First-principles data

r2SCAN-D4//ωB97X-D3(BJ) predicts that gaseous Ru(PMe3) (name: (trimethylphosphine)ruthenium) (remark: not checked against measurements; this method's vertical and adiabatic electronic energies are in an impossible order, so at least one is poor) has an EA_ad of 0.78 eV and a vertical detachment energy of the anion of 0.53 eV.